Simulation summary

We ran r²SCAN on SrNi4Si2 (I4/mcm) and found that its volume is 14 Å³ per atom.
When NaMgMn2O4 (P-1) is calculated with r2SCAN+U, the magnetic moment is 0.0 μB per atom.
When Rb2U2SnTe6 (C2/m) is calculated with HSE06, the calculated band gap is 1.4 eV.
When Sr2Au2Ga (C2/m) is calculated with r²SCAN, the field gradient Vzz (Ga) is 5.50 ×10²¹ V/m², the field gradient's asymmetry (Ga) is 0.09, the quadrupole coupling size (Ga) is 22.7 MHz and the highest NQR line (Ga) is 11.4 MHz.
We ran r²SCAN on MnGeOTe (P21/m) and found that its gap slope with pressure is 19.2 meV/GPa, its calculated gap slope with log volume is -0.68 eV, its calculated least direct gap slope with log volume is -0.30 eV, its log moment slope with log volume is 0.21 and its hydrostatic bulk modulus is 35.5 GPa.
We ran HSE06 on Hg2GeSe4 (I-4) and found that its calculated band gap is 1.2 eV. In the lab, Hg2GeSe4 (I-4) shows a band gap of 1.17 eV (low-temperature tetragonal).
We ran r²SCAN on La3Ir2Cu2Si4 (Immm) and found that its volume is 19 Å³ per atom.
When Bi10Te3 (R-3m) is calculated with r2SCAN+rVV10, the interband ε2 (3 eV) is 11 and the interband ε2 (5 eV) is 2.9.